DFT results

HgZnCd<sub>2</sub>Te<sub>4</sub> [Pmm2] by PBEsol -> mean electron effective mass 0.03 m_e
HfTeSe2S2 [P-1] by rVV10 (remark: doubtful) -> mean electron effective mass 0.14 m_e
Au<sub>2</sub>GeS<sub>3</sub> [Cc] by HSE06 -> mean electron effective mass 0.28 m_e
ScSb<sub>3</sub>Se<sub>2</sub>Te<sub>4</sub> [Pm] by HSE06+D3(BJ) (remark: doubtful) -> mean electron effective mass 0.25 m_e
Bi<sub>3</sub>SbSSeTe<sub>4</sub> [Cm] by mTASK -> mean electron effective mass 0.22 m_e
As4 Hg1 S1 Sc4 [R3m] by PBEsol -> mean electron effective mass 0.36 m_e
F1 Ga1 O4 W1 [P4/nmm] by r2SCAN -> mean electron effective mass 1.30 m_e
AgCr<sub>2</sub>BiCl<sub>8</sub> [I422] by EV93 (remark: not the ground state) -> mean electron effective mass 1.28 m_e